Compound; Symmetry; System; Theory; Remark; Result
SrZn13; Fm-3c; Ga substituting for Zn (12-fold site), 1 in 26; DFT (PBE); -; density of states within about 0.4 eV of the Fermi energy 0.196 states/eV per atom
SnGe2; P3m1; neutral vacancy on the Sn sublattice (site 2 of 2), calculated in a cell of 24 atoms; SCAN; -; density of states within about 0.4 eV of the Fermi energy 0.271 states/eV per atom
TaSiC2; P3m1; under +1.5% of biaxial strain in the (0001) plane (on the ordered crystal's own axes); PW91; -; density of states within about 0.4 eV of the Fermi energy 0.246 states/eV per atom
Ge5SiC2; P3m1; -; PBE+D3(BJ); -; density of states within about 0.4 eV of the Fermi energy 0.128 states/eV per atom
Ti2NbN3; I4/mmm; neutral N vacancy (next to 4 Nb and 2 Ti), 30-atom cell; DFT (PBEsol); -; density of states within about 0.4 eV of the Fermi energy 0.435 states/eV per atom
Pd2Si; P-62m; Ga substitutional on Si (site 2 of 2), x_Ga = 11.1%; DFT (PBEsol); -; density of states within about 0.4 eV of the Fermi energy 0.257 states/eV per atom
ZrTi3Nb2N6; P4/mmm; -; r2SCAN meta-GGA; -; density of states within about 0.4 eV of the Fermi energy 0.430 states/eV per atom
NiCuAl5; R3m; In substitutional on Al (site 3 of 5), 1 out of 20; DFT (PBE); -; density of states within about 0.4 eV of the Fermi energy 0.390 states/eV per atom
MnCoPd3Pt3; P-4m2; -; DFT-LDA; -; "density of states within about 0.4 eV of the Fermi energy 1.222 states/eV per atom; spin polarization around the Fermi energy -25.73 %; highest spin magnetic moment among all atomic sites 3.554 μ_B"
rock-salt ZrC; Fm-3m; P substituting for C, 1 in 16; DFT (PBEsol); -; density of states within about 0.4 eV of the Fermi energy 0.176 states/eV per atom
SrBaNb2O6; P4/mmm; -; r2SCAN meta-GGA; -; density of states within about 0.4 eV of the Fermi energy 0.234 states/eV per atom
MgCuZn2O4; Pm; -; DFT-LDA; doubtful; "density of states within about 0.4 eV of the Fermi energy 0.397 states/eV per atom; spin polarization around the Fermi energy -40.21 %"
RuFeCl6; P-31m; neutral interstitial H atom, calculated in a cell of 24 atoms; rev-vdW-DF2; -; "density of states within about 0.4 eV of the Fermi energy 0.755 states/eV per atom; spin polarization around the Fermi energy -6.27 %; total magnetic moment per cell 12.99 μ_B; highest spin magnetic moment among all atomic sites 3.550 μ_B"
HfZrTiN3; C2; C substituting for N (site 2 of 3), 1 in 15; DFT-LDA; -; density of states within about 0.4 eV of the Fermi energy 0.379 states/eV per atom
ordered Ta0.25Nb0.75C; P-6m2; neutral vacancy on the Ta sublattice, calculated in a cell of 32 atoms; RPBE; doubtful: the average over energy may be far from the value at the Fermi level itself, and can even change the other way; density of states within about 0.4 eV of the Fermi energy 0.343 states/eV per atom
ordered Ge0.25Si0.75; R-3; neutral vacancy on the Si sublattice, calculated in a cell of 32 atoms; GFN1-xTB (tight binding); -; density of states within about 0.4 eV of the Fermi energy 0.300 states/eV per atom
Hf5CN4; Immm; -; DFT (PBEsol); -; density of states within about 0.4 eV of the Fermi energy 0.272 states/eV per atom
PbHCl; P6_3/mmc; neutral interstitial F atom, calculated in a cell of 24 atoms; DFT (PBEsol); -; density of states within about 0.4 eV of the Fermi energy 0.125 states/eV per atom
WGeSi; I4mm; vanadium substitutional on W, 1 out of 9; DFT (PBE); -; density of states within about 0.4 eV of the Fermi energy 0.243 states/eV per atom
Hf3Ti2MoN6; Pm; Cl substituting for N (next to 1 Hf, 2 Mo and 3 Ti), 8.33% Cl; DFT (PBEsol); -; density of states within about 0.4 eV of the Fermi energy 0.341 states/eV per atom
CoCuAl2; P4/mmm; -; DFT (PBE); -; density of states within about 0.4 eV of the Fermi energy 0.443 states/eV per atom
Nb4CN3; Cmmm; -; r2SCAN meta-GGA; -; density of states within about 0.4 eV of the Fermi energy 0.390 states/eV per atom
NbGe2; P3_212; neutral vacancy on the Ge sublattice, calculated in a cell of 27 atoms; DFT (PBEsol); -; density of states within about 0.4 eV of the Fermi energy 0.386 states/eV per atom
C40 TaSi2; P6422; Ge substituting for Si, 5.56% Ge; DFT (PBEsol); -; density of states within about 0.4 eV of the Fermi energy 0.307 states/eV per atom
RuNi; R-3m; neutral Ni on the Ru site, calculated in a cell of 32 atoms; r2SCAN meta-GGA; -; density of states within about 0.4 eV of the Fermi energy 1.359 states/eV per atom
InAg3O2; R-3m; -; DFT (PBEsol); -; "density of states within about 0.4 eV of the Fermi energy 0.148 states/eV per atom; G_Hill 3.81 GPa; E_VRH 11.18 GPa; second-order elastic constant C11 60.62 GPa; second-order elastic constant C12 43.85 GPa; second-order elastic constant C13 58.66 GPa"
TiMo5Co4Si6; Amm2; -; DFT (PBEsol); -; density of states within about 0.4 eV of the Fermi energy 0.664 states/eV per atom
L12 NiPt3; Pm-3m; Zn substitutional on Pt, x_Zn = 16.7%; WC; -; "density of states within about 0.4 eV of the Fermi energy 1.094 states/eV per atom; spin polarization around the Fermi energy -19.57 %; highest spin magnetic moment among all atomic sites 0.546 μ_B"
MoB4; Immm; -; rSCAN; -; density of states within about 0.4 eV of the Fermi energy 0.095 states/eV per atom
ThTc2Si2; I4/mmm; Sn substitutional on Si, +1.6% biaxial strain in the (001) plane (indexed on the ordered cell), 1 in 10; DFT (PBEsol); -; density of states within about 0.4 eV of the Fermi energy 0.888 states/eV per atom
TaNb3V2N6; P3m1; W substituting for Nb (site 2 of 3), 11.1% W; WC; -; density of states within about 0.4 eV of the Fermi energy 0.145 states/eV per atom
Au5CuSn6; R-3; -; DFT (PBEsol); -; density of states within about 0.4 eV of the Fermi energy 0.358 states/eV per atom